{"formula": "(In, H) co-doped anatase TiO₂ (1 In_Ti + 1 H_i in 16 f.u.)", "case": "lowest arrangement found, stress-free, space group Pm", "xc": "r²SCAN+rVV10", "remark": "not checked against measurements", "mean Ti–X distance (X = bonded atom) [Å]": 1.946, "effective number of neighbours coordinating titanium": 5.9, "mean In–X distance (X = bonded atom) [Å]": 2.102, "effective number of neighbours coordinating indium": 5.8, "mean H–X distance (X = bonded atom) [Å]": 0.976, "effective number of neighbours coordinating hydrogen": 1}
{"formula": "(Er, H) co-doped anatase TiO₂ (1 Er_Ti + 1 H_i in 16 f.u.)", "case": "lowest arrangement found, stress-free, space group Pm", "xc": "r²SCAN+rVV10", "remark": "not checked against measurements", "mean Ti–X distance (X = bonded atom) [Å]": 1.945, "min. Ti bond length [Å]": 1.841, "effective number of neighbours coordinating titanium": 5.8, "Δr_max(Ti) from the ideal site [Å]": 0.16, "mean Er–X distance (X = bonded atom) [Å]": 2.157, "min. Er bond length [Å]": 2.100}